1. ordered MoSe1.75S0.25 [R3m, #160], nanosheet, 2 layers thick: r2SCAN+D3(BJ) calculated min. direct gap 1.503 eV
2. CaPt2AlSi(100) surface [P4/nmm, #129], 16.5 Å thick: HSE06 workfunction 3.83 eV
3. Cr3Si-type Mo3Pt, substitutional Pd on the Mo site, 4.17% Pd doping: PBEsol+DMFT largest paramagnetic-state d-shell local moment at long times 0.145 Bohr magnetons, maximum short-time (τ = 0) d-shell moment 1.794 Bohr magnetons
4. GaAlSSe2(010) surface [Cc, #9], 23.0 Å thick: rMS-RPBEl ionization potential 5.96 eV
5. WTi2VC4(010) surface [C2/m, #12], 6.0 Å thick: HSE06 calculated VBM–CBM gap 0.00 eV
6. ordered Mg2.5Zn0.5In [C2/m, #12], neutral Zn-on-Mg antisite (next to 8 Mg and 4 Zn), 32-atom simulation cell: r2SCAN average outward breathing displacement of the defect's nearest neighbours -0.058 Å, largest displacement of a host atom 0.134 Å
7. Sn3Ge3Si [Cm], neutral Sn vacancy (site 5 of 6), 42-atom cell: SCAN average DOS within approximately ±0.4 eV of the Fermi level 0.193 states/eV per atom
8. BiSF [Pnma, #62], nanosheet, 2 layers thick: HSE06+D3(BJ) calculated VBM–CBM gap 2.90 eV
9. ordered Ba0.25Ca0.75Al2 [P3m1, #156], neutral Ca-on-Al antisite (site 2 of 4), 36-atom simulation cell: HSE06 average DOS within approximately ±0.4 eV of the Fermi level 0.403 states/eV per atom
10. Sr3AsSb(100) surface [Pmmn, #59], 7.1 Å thick: mBEEF electron affinity χ 3.50 eV
11. L12 Pt3In(111) surface, 4.6 Å thick: HSE06 (remark: doubtful) average DOS within approximately ±0.2 eV of the Fermi level 0.691 states/eV per atom
12. ScRhAu2(100) surface [I-4m2, #119], 6.1 Å thick: BLYP (remark: doubtful: it includes the strain energy of another functional's geometry) surface energy 1.22 J/m^2